Simulation summary

According to rev-vdW-DF2//r2SCAN+rVV10, the reaction Hf-N-H* + TaCl5 → Hf-N-TaCl4* + HCl (next cycle's ligand exchange; following N-H* + HfCl4 → N-HfCl3* + HCl and then N-HfCl3* + NH3 → N-HfCl2(NH2)* + HCl and then N-HfCl2(NH2)* + NH3 → N-HfCl(NH2)2* + HCl and then N-HfCl(NH2)2* + NH3 → N-Hf(NH2)3* + HCl; the grafted Hf is bonded to one N and two NH2 of the surface) on NH2/NH-terminated β-Si3N4(0001) (6.0 NH2 nm⁻², 6.0 NH nm⁻²) (1.50 nm² surface cell) (remark: not checked against measurements) has a reaction energy (from the separated reactants to the separated products) of -0.75 eV, a reaction energy (from the separated reactants to the separated products, at the best site found) of -1.20 eV, a reaction energy (from the separated reactants to the adsorbed products, before desorption) of -2.37 eV and a desorption energy of the gaseous product of 1.62 eV.
According to r²SCAN, an O vacancy with added H near the interface of SiO2 on the polar faces of 4H-SiC (depth 0.9 Å from interface 1 into amorphous SiO2, 4H-SiC Si face (0001)) (remark: one site in one model; one charge is only metastable; the passivant doesn't stay bonded at the defect; the same calculation in HSE06 missed its lab check) has a transition level above valence band of 4H-SiC (+3/+1) of -0.86 eV and a transition level above valence band of 4H-SiC (+2/+1) of -2.09 eV.
According to r²SCAN, an O atom (bonded to 4 In; 2.82 Å from the defect) at interstitial H (charge +1; as a hydroxyl; nearest metals In at 2.7 Å, In at 2.8 Å, In at 2.8 Å, Ga at 3.0 Å and In at 3.2 Å) in amorphous In-Ga oxide (In:Ga = 3:1) (remark: such values missed their lab check; a learned potential made the glass; includes a lasting rearrangement of the glass) has a quadrupole coupling C_Q of ¹⁷O of 2.11 MHz and a field-gradient asymmetry η of 0.65.
According to r2SCAN+rVV10//rev-vdW-DF2, the (012) surface of Rh2Si (Pnma) (outer planes as cut: Si/Si/Rh/Rh at depths of 0.0/0.2/0.4/0.5 Å, axes: 5.5 × 3.9 × 7.4 Å) (remark: not checked against measurements) has a work function of 4.87 eV.
At the HSE06 level, interstitial H in amorphous In-Ga-Zn oxide (In:Ga:Zn = 2:1:3) (162-atom sample no. 6) (remark: a learned potential made the glass; the activation energy is too high, to judge by measurements) shows a long-range migration barrier from the deepest site (charge +1) of 1.50 eV.
At the scalar-relativistic CCSD(T) level, an isolated pair of neutral Tl atoms (lowest electronic state found, relative to the separate atoms) (remark: not checked against measurements; lacks spin-orbit coupling, which matters here) shows an interaction energy (2 Å apart) of 5.137 eV, an interaction energy (2.2 Å apart) of 1.501 eV, an interaction energy (2.4 Å apart) of -0.064 eV and an interaction energy (2.6 Å apart) of -0.683 eV.
According to optB88-vdW//rev-vdW-DF2, SiI2OH adsorbed on Si-terminated tetragonal WSi2(112) (remark: the same calculation in rev-vdW-DF2 missed its lab check; some starts fell apart, so it may be short-lived) has a formation energy (against H2O(g), SiH4(g), HI(g) and H2(g)) of -3.69 eV.
At the r²SCAN level, the N dopant at the O site of amorphous Ga-Zn-O with cation ratio Ga:Zn = 1:5 (oxygen site, original nearest neighbors: Ga 1.82 Å, Zn 1.96 Å, Zn 2.02 Å, Zn 2.38 Å) (remark: a learned potential made the glass; not checked against measurements, and a related check on crystals missed; a single hole may be bound too weakly; one site in one model) shows an effective correlation energy U of 0.54 eV.
At the PBE0-D3(BJ)//ωB97X-D3(BJ) level, the gas-phase dissociative ionization e⁻ + TeH(NEtMe) → Te(NEtMe)⁺ + H + 2 e⁻ (remark: not checked against measurements; a ground state's spin is unsure) shows a thermochemical threshold energy at 0 K of 9.78 eV.
According to RPBE on r2SCAN geometries, a neutral Ta vacancy defect in cubic TaC (tantalum(IV) carbide) (Fm-3m) (remark: not checked against measurements) has a formation energy (against bulk Ta) of 3.37 eV.
At the harmonic transition-state theory on RPBE//rev-vdW-DF2 level, the reaction CCHCHCHO* → CCHCHCO* + H* on W(110) shows a log10 of the forward rate constant in s⁻¹ (200 °C) of 10.4, a log10 of the forward rate constant in s⁻¹ (300 °C) of 10.8, a log10 of the forward rate constant in s⁻¹ (400 °C) of 11.2 and a log10 of the backward rate constant in s⁻¹ (300 °C, per site at unit coverages) of 4.2.
According to r2SCAN-D4//ωB97X-D3(BJ), the product complex of the gas-phase ligand exchange TiBr4 + Zn(C2H5)2 → Ti(C2H5)Br3 + Zn(C2H5)Br (singlet) (remark: not checked against measurements) has an enthalpy at 298 K relative to the separated reactants of -56.7 kJ/mol.